- Ca6IrO (P-31m): r2SCAN+rVV10 (remark: doubtful: the average over energy may be far from the value at the Fermi level itself, and can even change the other way) electronic DOS in a window of about ±0.2 eV centered on the Fermi energy 0.602 states/eV per atom